First-principles data

Crystal & Space group & Functional & ΔH$_{f}$ [eV atom⁻¹] & observed \\
\hline
Zr2Re7N14 & Cmcm & r²SCAN & -0.49 & - \\
InZnNaSeS$_{2}$ & R3m & r²SCAN & -1.00 & - \\
Au$_{2}$Cd$_{2}$O$_{7}$ & Fd$\bar{3}$m & r2SCANh & -0.39 & - \\
MnP-type PdSi & Pnma & r²SCAN & -0.51 & formation enthalpy -54 kJ/mol \\